interstitial N near the interface of SiO2 on Si3N4, 3.1 Å into the amorphous Si3N4 from interface 1, bonded to 1 N + 2 Si at charge +1, bonded to 3 Si at charge -3 | HSE06 hybrid DFT (remark: one site in one model; shallow levels aren't counted) | equilibrium trap charge state with E_F at E_v of a-Si3N4 1 e | stable defect charge for the Fermi level at the bottom of the conduction band of amorphous Si3N4 -3 e
amorphous In-Ga-Zn-O (In:Ga:Zn = 5:1:6), O atom (bonded to 3 In and 1 Zn; 3.08 Å from the defect) at an O vacancy with one H 3.3 Å away (charge -1; as H on metal; the missing O was bonded to 2 In and 2 Zn; the metals nearest to the vacant site are In at 1.6 Å, Zn at 1.8 Å, Zn at 2.0 Å, Zn at 2.3 Å and Zn at 3.6 Å) | LAK on r2SCAN geometries (remark: such values missed their lab check; a learned potential made the glass; it may ionize in a larger cell; metals trap two of the electrons, and in HSE06 such forms are almost never as stable as charge +1) | ¹⁷O quadrupole coupling C_Q (eQV_zz/h) 1.71 MHz
sphalerite-type Al0.75Sc0.25N with As on 4.17% of the anion positions, fully relaxed, single Al36Sc12N46As2 SQS | HSE06 on r2SCAN+rVV10 geometries (remark: not checked against measurements) | highest occupied level relative to that of the wurtzite phase, aligned at the anions 0.16 eV | LUMO level relative to the wurtzite phase's LUMO, aligned at the anions -0.49 eV
the aqueous cleavage of the Al-N bond of Al(OH)F(H2O)-NHAl(OH)2(H2O) (a cluster model of AlN) by H3PO4, 3 further explicit waters, etchant at 1 mol/L, a path on which the metal first binds the new group | ωB97M-V/C-PCM//B3LYP-D4 (remark: this method missed its lab check; no saddle was found, so a constrained structure stands in for it; includes the metal's uptake of water; the metal may hold too few waters; forms with a further bridge, which can be much lower, were left out) | ΔG of TS2 vs. separated reactants (Al–N cleavage, 25 °C) -19.2 kJ/mol
C in Fd-3m, lithium interstitial at the 30° Shockley partial, Burgers vector 1/6⟨112⟩, line along ⟨110⟩, glide plane (111), core structure: glide set, with its core atoms paired along the line, one defect per 10.1 Å of line | HSE06 on r2SCAN geometries (remark: the same calculation in r2SCAN missed its lab check in Si) | defect–dislocation interaction energy, attraction counted as positive, Fermi energy 0.07 eV above the valence band edge 2.78 eV | defect–dislocation interaction energy, attraction counted as positive, Fermi energy 5.13 eV above the valence band edge 5.65 eV
isolated Fe adatom at the B-type step (triangular microfacet) on Au(111) | RPBE (remark: the same calculation in r2SCAN+rVV10 missed its lab check on barriers) | E_a for hopping on the upper terrace 0.046 eV | energy barrier for hops parallel to the step, at its lower edge 0.329 eV | step-descent barrier by hopping, from the upper step edge 0.459 eV | Schwoebel barrier for hopping over the step edge (descent saddle less terrace saddle) 0.327 eV | step-down diffusion barrier via atomic exchange, relative to the upper-edge site 0.033 eV | excess energy of the exchange-descent transition state over the terrace-diffusion transition state -0.099 eV
bare Cu(111), surface Cu atom (bonded to 9 Cu, and to Mo of the adsorbate; 0.2 Å below the adsorbate-free surface's top heavy atom) beside the adsorbed product of the step MoCl4* → MoCl3* + Cl* (earlier: MoCl5 dissociates at its bond to Cl), coverage 1.14 per nm² | r2SCAN on r2SCAN+rVV10 geometries (remark: the product may have lower forms) | Bader effective charge of copper in the ground state -0.18 e | net Bader charge of the core-ionized copper atom, core-hole charge included 0.31 e
ferroelectric Pca2_1 HfO2(111) film sandwiched between Ru(0001) electrodes under short-circuit conditions, 6 cation planes thick, hcp Ru strained to fit the film, abrupt single-domain model, polarization counted from cubic fluorite, with 1/2 O removed and 1/2 N added for each outermost cation at its top interface, polarized toward the top interface | PBEsol on r2SCAN+rVV10 geometries (remark: the same calculation in HSE06 missed its lab check) | E_C − E_F at the interface that the polarisation points away from 1.76 eV | φ_Bn at the interface where P points from the film into the electrode 1.66 eV | Schottky barrier for holes Φ_Bp (P away from the contact) 2.59 eV | depth of the valence-band maximum below the electrode Fermi level (P toward the interface) 2.69 eV
interstitial Cl in amorphous In-Ga-Zn oxide (In:Ga:Zn = 4:2:3), at a site where it rests at charge -1 as a chloride ion, with Cl bonded to Zn at 2.62 Å, In at 2.71 Å, Zn at 2.78 Å, In at 2.82 Å, In at 2.82 Å, Fermi level at the conduction band minimum, against ½Cl2 | HISS (remark: a learned potential made the glass; not checked against measurements; one site in one model; includes a lasting rearrangement of the glass) | charged-state formation energy (q = -1) -2.08 eV
β-Ga2O3 in C2/m, Be on Ga's site next to Fe on Ga's site, charge -1, spin 5/2, on the Ga site with 4 O at a mean 1.84 Å and the Ga site with 6 O at a mean 2.00 Å, about C1 symmetry, nucleus: O with 2 Ga at 1.84 to 1.94 Å and 1 Fe at 1.94 Å, 1.94 Å from the atom with the most spin | HSE06 hybrid DFT | principal component of A(¹⁷O) with the smallest absolute value -8.74 MHz | intermediate-magnitude principal value of the ¹⁷O hyperfine tensor -11.6 MHz | largest-magnitude principal value of the ¹⁷O hyperfine tensor -17.8 MHz | A_iso^core(¹⁷O) 3.73 MHz
B3-type GaN with cation-site occupancies of 12.5% Li and 25% Si, fully relaxed, single Ga30Si12Li6N48 SQS | DFT (PBEsol) (remark: not checked against measurements) | a-axis lattice constant 4.410 Å
Y dissolved interstitially in a-Si:H with 10% H, +2 charge state, Fermi level at the middle of the gap, averaged over supercells using the most stable site in each | r2SCAN meta-GGA (remark: not checked against measurements; a learned potential made the glass; charge or spin leaves the guest in some cells; the glass settled further in some cells) | solution energy with respect to elemental bulk Y -1.00 eV | E_sol (ref. free Y atom) -5.11 eV
HfZrO4 in Pc, La–La complex (La_Hf–La_Zr), polar orthorhombic phase, Hf and Zr in alternate (001) planes, charge -1, spin 1/2, about C1 symmetry, nucleus: Zr with 7 O at 2.03 to 2.26 Å, 2.26 Å from the atom with the most spin | DD-PBE0 on HSE06 geometries (remark: this charge is never the stable one; the defect's images may have set the spin's place; the isotropic part is numerically unsure by about 3 MHz; the isotropic part lacks core polarization) | isotropic component of the ⁹¹Zr hyperfine tensor 4.08 MHz
SiGe (F-43m) with Mg on 6.25% of the Si sites (1.5×10²¹ cm⁻³), ordered alloy, periodic array of neutral dopants, at the undoped r2SCAN lattice, site symmetry -43m | r2SCAN meta-GGA (remark: not checked against measurements; the moment in the relaxation may come from a coarse k-mesh) | spin magnetic moment per dopant atom 0.86 Bohr magnetons
rutile SnO2 in P4_2/mnm, Rh substitutional on Sn, charge +1, spin 1, about D2h symmetry, nucleus: O with 1 Rh at 1.96 Å and 2 Sn at 2.10 to 2.13 Å, 1.96 Å from the atom with the most spin, mean of 4 alike | DD-PBE0 on HSE06 geometries | a_iso(¹⁷O) -6.11 MHz | A_dip(¹⁷O) (A∥ = A_iso + 2A_dip) -11.3 MHz | Voronoi atomic spin population ρ 0.122 electrons
a-InZnO (In:Zn = 2:1), Zn atom (bonded to 4 O; 3.61 Å from the defect) (the higher in coupling of 2 such) at an O vacancy (charge 0; the missing O was bonded to 1 In and 3 Zn; nearest metals Zn at 1.9 Å, In at 2.2 Å, Zn at 2.3 Å, Zn at 2.3 Å and In at 3.3 Å) | LAK on r2SCAN geometries (remark: such values missed their lab check; a learned potential made the glass; includes a lasting rearrangement of the glass) | electric quadrupole interaction constant C_Q(⁶⁷Zn) 17.3 MHz
Co(0001) (FM state) with Zr on one Co site 4.0 Å deep | BEEF-vdW on rescaled rev-vdW-DF2 geometries (remark: the same calculation in rev-vdW-DF2 missed its lab check on pure metals) | substitution energy ΔE_sub (Zr source: solid Zr, Co sink: bulk ferromagnetic Co) 0.34 eV
the reaction N2* → 2 N* on Si-terminated Mo5Si3(110) | harmonic transition-state theory on RPBE//rev-vdW-DF2 | log₁₀ of the forward rate constant k_f (s⁻¹) at 200 °C -4.8 | log₁₀ of the forward rate constant k_f (s⁻¹) at 300 °C -1.9 | log₁₀ of the forward rate constant k_f (s⁻¹) at 400 °C 0.2 | common logarithm of the rate constant of the back reaction in s⁻¹ per site, at 300 °C and unit coverages -9.9 | log₁₀ of the surface reaction probability per collision from the gas phase at 300 °C -17.4
cluster of 6 Nb atoms on α-cristobalite SiO2(101) with 4.9 surface F per nm², most stable cluster geometry obtained, surface reaction not included | HSE06+D3(BJ)//r2SCAN+rVV10 (remark: the same calculation in r2SCAN+rVV10 missed its lab check; rests on an intact structure that is metastable against reacting with the surface) | E_b = [n E_adatom/slab − E_cluster/slab − (n − 1) E_slab]/n 3.50 eV | E_b = (E_slab + n E_atom − E_cluster/slab)/n 3.95 eV | splitting energy into 4-atom + 2-atom adsorbed clusters 5.41 eV
YAG (Y3Al5O12), Sr substitutional on Y | r2SCAN meta-GGA (remark: this charge state isn't settled) | distance between Sr and its nearest neighbor O in the +3 charge state 2.38 Å | Sr off-site displacement, q = +3 0.09 Å
Co_4/β-Si3N4(10-10) with surface NH2 and NH densities of 4.5 and 4.5 nm⁻², respectively, most stable cluster geometry obtained, surface reaction not included | rev-vdW-DF2 (remark: the same calculation in r2SCAN+rVV10 missed its lab check; may include a change of the surface itself; the flat form isn't level) | E_b = [n E_adatom/slab − E_cluster/slab − (n − 1) E_slab]/n 1.75 eV | excess energy per atom relative to the bulk metal 2.25 eV | E_b = (E_slab + n E_atom − E_cluster/slab)/n 2.92 eV | splitting energy into 2-atom + 2-atom adsorbed clusters 2.66 eV
one O2 molecule on suspended single-layer hexagonal BN containing a triangular four-atom vacancy, one N and its three neighbours removed, with 6 edge atoms each passivated by a single H | RPBE-D3(0) on r2SCAN+rVV10 geometries (remark: r2SCAN+rVV10 missed its lab check on the few such cases measured) | E(physisorbed system) − E(clean surface) − E(free adsorbate) -0.119 eV
the gas-phase ligand exchange SiCl(CH2CH3)2(CH3) + Zn(C2H5)2 → SiCl(CH2CH3)3 + Zn(C2H5)(CH3) | transition-state theory with Eckart tunneling on PBE0-D3(BJ)//ωB97X-D3(BJ) (remark: not checked against measurements; a lower saddle may exist) | log10 rate constant (cm3 molecule-1 s-1, 100 °C, high-P limit) -41.5 | log10 rate constant (cm3 molecule-1 s-1, 200 °C, high-P limit) -36.4 | log10 rate constant (cm3 molecule-1 s-1, 300 °C, high-P limit) -33.0 | log10 rate constant (cm3 molecule-1 s-1, 400 °C, high-P limit) -30.6
amorphous HfO2 surface at a coverage of 6.7 F atoms per nm², Cl atom (bonded to 2 Hf of the surface) of reacted SiCl4 (split into Cl3Si (on O) and Cl (on Hf)), 0.84 nm⁻² coverage | r2SCAN on r2SCAN+rVV10 geometries (remark: one small patch, and a learned potential made the glass; the surface is metastable, as it has a lower form; other products may be lower) | Bader effective charge of chlorine in the ground state -0.68 e | net Bader charge of the core-ionized chlorine atom, core-hole charge included 0.06 e | extra electrons in the adsorbate's Bader volumes with the core hole relative to the ground state (overestimate of charge transfer) 0.24